Calculations on Hf2Zr2O (P-3m1) with HSE12s yield a mean atomic volume of 18.8 A^3/atom.
Calculations on ZrSSe (P63mc) with PET-OMAD-S+D3(BJ) (machine-learned potential) yield a mean atomic volume of 21.8 A^3/atom.
Calculations on HgScOSe (C2/m, #12) with DFT-r2SCAN yield a mean atomic volume of 19.3 A^3/atom.
Calculations on SbSeCl (R3m) with PET-OMAD-S+D3(BJ) (machine-learned potential) yield a mean atomic volume of 26.2 A^3/atom.
With DFT-PBEsol, we obtain for SrTaP2O8 (C2/m, #12) (-1% (001) biaxial strain) a mean atomic volume of 13.4 A^3/atom.
With SevenNet-0 (machine-learned potential), we obtain for Na2PdO3 (C2/m, #12) a mean atomic volume of 11.5 A^3/atom.
With MACE-MPA-0 (machine-learned potential), we obtain for FeCu4S4 (I-42m) (+1% uniaxial strain along [001]) a mean atomic volume of 16.8 A^3/atom.
With DFT-r2SCAN, we obtain for BaRuN (P42/mmc, #131) a mean atomic volume of 20.9 A^3/atom.
With DFT-HSE06, we obtain for Y2Sc2AlN5 (R3m) a mean atomic volume of 11.9 A^3/atom.
Calculations on Zr4PdZn (P4/mmm, #123) with PET-OMat-S (machine-learned potential) yield a mean atomic volume of 20.4 A^3/atom.
With DFT-r2SCAN, we obtain for Ti2GaN (P63/mmc, #194) a mean atomic volume of 12.9 A^3/atom.
Calculations on Ge7C (Amm2, #38) (+1.6% (001) biaxial strain) with DFT-HSE06 yield a mean atomic volume of 20.4 A^3/atom.
With DFT-PBEsol, we obtain for SrAg4Zn (P-6m2) a mean atomic volume of 20.4 A^3/atom.
With DFT-PBEsol, we obtain for ScNbS4 (C2/m) a mean atomic volume of 23.7 A^3/atom.
Calculations on RbAuClF2 (C2/m) with rev-vdW-DF2 yield a mean atomic volume of 24.2 A^3/atom.
With PET-OMAD-S (machine-learned potential), we obtain for TiPd2Cd (P4/mmm, #123) a mean atomic volume of 16.1 A^3/atom.
Calculations on IrRu (C2/m, #12) with DFT-r2SCAN yield a mean atomic volume of 13.8 A^3/atom.
Calculations on Cd2Zn2Se3Te (C2, #5) with MACE-MPA-0 (machine-learned potential) yield a mean atomic volume of 28.2 A^3/atom.
With DFT-HSE06, we obtain for NbVFe (Imma, #74) (-1.2% (010) biaxial strain) a mean atomic volume of 13.3 A^3/atom.
Calculations on ZrNb3 (Fm-3m, #225) with MACE-MPA-0 (machine-learned potential) yield a mean atomic volume of 19.4 A^3/atom.
With r²SCAN+rVV10, we obtain for HgBi2F8 (C2/m, #12) a mean atomic volume of 15.0 A^3/atom.
Calculations on Cu3AuAg8 (C2/m, #12) with r²SCAN+D3(BJ)+SOC yield a mean atomic volume of 15.5 A^3/atom.
Calculations on In4TeSe2S (Cm, #8) (-1.5% (100) biaxial strain) with HSE06+D3(BJ) yield a mean atomic volume of 28.3 A^3/atom.
With DFT-HSE06, we obtain for V2MoCo9 (P-3m1, #164) a mean atomic volume of 10.6 A^3/atom.